Calculations on HgHfO3 (space group R-3c) with r2SCANh yield a calculated bandgap energy of 2.66 eV.

Calculations on Na2MgSn (space group P63/mmc) with DFT-r2SCAN yield a bulk modulus B of 26 GPa.

With r2SCAN+rVV10, we obtain for ordered Mg0.75Zn0.25Sc2Se4 (space group P2/m) a bulk modulus B of 59 GPa.

With r2SCAN+rVV10, we obtain for Hg2ZnBeTe4 (space group I-42m) (face: (0 0 1)) a relative area of the {001} form in the equilibrium morphology of 5 %.